TiZrLa₂O₇ (No. 36) | GGA-PBEsol | ΔE_f -3.50 eV atom⁻¹
CdSnCs₂I₆ (No. 83), +1.5% biaxial strain in the (100) plane | GGA-PBE (remark: doubtful) | electron band mass 0.37 m₀
ordered YSc₂.₅Ga₀.₅N₄ (No. 123), -2% biaxial strain in the (001) plane | GGA-PBEsol | strain energy 12.57 meV/atom | average in-plane stress (tensile positive) -8.934 GPa
antiperovskite Co₃ZnC | GGA-PBE | magnetic moment 0.21 Bohr magnetons per atom
ordered Hf₀.₂₅Zr₀.₅Ti₀.₂₅Si (No. 25) | GGA-PBE | density of states within about 0.2 eV of the Fermi energy 0.412 states/eV per atom
GeSi5N8 (R-3m), +1.5% biaxial strain in the (0001) plane | GFN1-xTB (tight binding) | calculated minimum direct band gap 1.919 eV
ordered In₀.₇₅Ga₀.₂₅N (No. 156), +0.5% biaxial strain in the (0001) plane | GGA-PBEsol | (0001) out-of-plane strain -0.347 %
InPd (No. 221), -2% uniaxial strain along [110] | MACE-MPA-0 (machine-learned potential) | V/N 17.8 Å3/atom
MoCrN₂ (No. 164), at 8 GPa | DFT-LDA (remark: doubtful) | calculated E_gap 0.00 eV
Zn₅MgSTe₅ (No. 156) | rev-vdW-DF2 | calculated E_gap 0.55 eV
Na2AgNbO4 (P-6m2) | GGA-PBE | density of states within about 0.2 eV of the Fermi energy 0.204 states/eV per atom
KLaSn2O6 (P4/mmm), +1% biaxial strain in the (110) plane | PBEsol+SOC | calculated E_gap 1.32 eV
ordered PbZr₀.₅Ti₀.₅O₃ (No. 123), started as P4/mmm | r2SCAN meta-GGA | lattice parameter a 4.072 Å | c-axis length 8.062 Å | ρ 8.066 g/cm3 | mean nearest-neighbor separation 2.149 Å | minimum nearest-neighbour distance for Pb 2.786 Å
TiSnPb₂O₆ (No. 99) | GGA-PBE | ρ 7.636 g/cm3 | mean nearest-neighbor separation 2.059 Å | lattice parameter a 3.876 Å | c-axis length 9.801 Å | minimum nearest-neighbour distance for Pb 2.509 Å
Ge2STe (Cm), -3% uniaxial strain along [010] | PET-OMAD-S (machine-learned potential) | V/N 22.9 Å3/atom
tetragonal WO₃ (No. 129), -2% biaxial strain in the (001) plane | GGA-PBEsol | lattice parameter a 5.231 Å | c-axis length 3.994 Å | ρ 7.046 g/cm3 | mean nearest-neighbor separation 1.816 Å | minimum first-shell coordination distance d_min of O 1.756 Å | maximum first-shell bond length around oxygen 1.876 Å; vs experiment: unstrained WO3 (monoclinic, P21/c): density = 7.2 g/cm³; unstrained WO3 (α (tetragonal), P4/nmm): a = 5.25, c = 3.915 Å (phase stable 720 to 900 C)